Simulation summary

| Formula | Symmetry | Theory | Result |
|---|---|---|---|
| C₇H₄AsF₇N₄S₃ | P1̄ | r²SCAN+rVV10 | mean Bader charge (C) 0.26 e; mean Bader charge (H) 0.09 e; mean Bader charge (As) 3.26 e; mean Bader charge (N) -1.52 e; mean Bader charge (S) 1.86 e; mean Bader charge (F) -0.70 e |
| Co₈Nb₃Hf | P3m1 | DFT-r2SCAN | mean Bader basin volume (Hf) 13.1 Å³; mean Bader basin volume (Nb) 14.5 Å³; mean Bader basin volume (Co) 12.7 Å³ |
| RhNiNbTa | P4mm | DFT-r2SCAN | shear modulus 76.5 GPa; Young's modulus 206 GPa; Poisson ratio 0.35; density 11.9 g/cm³; hydrostatic bulk modulus 222 GPa; universal anisotropy index 1.1 |
| CrWHf | Imma | DFT-r2SCAN | reflectance (450 nm) 60 %; reflectance (550 nm) 65 %; reflectance (633 nm) 63 %; reflectance (650 nm) 63 % |
| CrRhGeO6 | P42nm | r²SCAN+U | log moment slope with log volume 1.18; hydrostatic bulk modulus 245 GPa |
| Mo₃W₂Nb | Cmmm | DFT-r2SCAN | permittivity at 633 nm (ε1) -0.50; permittivity at 633 nm (ε2) 29 |
| Au₂Ti₄CN | P3̄m1 | DFT-r2SCAN | electrons per atom (filled shells, Ti 3d) 2.8; band centre from the Fermi level (filled shells, Ti 3d) -2.42 eV; electrons per atom (filled shells, Au 5d) 9.6; band centre from the Fermi level (filled shells, Au 5d) -4.78 eV; electrons per atom (filled shells, C 2p) 3.4; band centre from the Fermi level (filled shells, C 2p) -3.48 eV |
| Ti₂Zr | Cmcm | DFT-r2SCAN | field gradient Vzz (Zr) 6.21 ×10²¹ V/m²; field gradient's asymmetry (Zr) 0.50; quadrupole coupling size (Zr) 26.4 MHz; highest NQR line (Zr) 7.60 MHz |